Computed values

Calculations on tetragonal BaAg2InSn (I-4m2) with PET-MAD-S 1.6 (machine-learned potential) yield a Hill-averaged shear modulus GH of 14.16 GPa, a VRH Young's modulus of 38.49 GPa, a C11 of 69.18 GPa, a C12 of 19.72 GPa, a C13 of 45.02 GPa and a C33 of 62.48 GPa.